* amorphous WO3 with 4.1 OH per nm² (a model of tungsten's native oxide), reaction OH* + H2 → H* + H2O, 1.46 nm² cell: optB88-vdW//r2SCAN+rVV10 (remark: r2SCAN+rVV10 missed its lab check on barriers; from a constrained structure, not a true saddle; one patch of a glass that a learned potential made) activation barrier (from the adsorbed state) 1.72 eV, transition-state energy (relative to the separated reactants) 1.61 eV